DFT results

1. Cu2HgHfS3Se in Cm: DFT-r2SCAN average distance from the Hf site to its 4 nearest neighbors 2.435 angstrom
2. RbCsH2 in P4/mmm, under biaxial strain of +1.2% in the (110) plane: DFT-PBEsol lattice parameter a 3.642 angstrom, unit cell dimension c 7.361 angstrom, mass density 3.749 g/cm³, mean distance to the closest neighbouring atom 3.127 angstrom, shortest Cs–X distance (X in the first shell) 3.185 angstrom, maximum first-shell bond length around cesium 3.223 angstrom
3. Ga2Cu6Ca in P4/mmm: rMS-RPBEl (remark: doubtful: it includes the strain energy of another functional's geometry) formation energy per atom -0.14 eV atom⁻¹
4. NiLa2As in Pnma: DFT-HSE06 formation energy per atom -1.02 eV atom⁻¹